## Ti2ZrNi (space group P4/mmm)
DFT-HSE06 results
density of states within about 0.2 eV of the Fermi level: 0.679 states/eV per atom
mean Fermi velocity: 3.288 10⁵ m/s
shear modulus (Hill average): 57.95 GPa
Young's modulus (Hill average): 151.1 GPa
elastic constant C11: 226.3 GPa
elastic constant C12: 79.08 GPa

## Ti3NbRu4 (space group Pmmm)
DFT (LDA) results
density of states within about 0.2 eV of the Fermi level: 0.480 states/eV per atom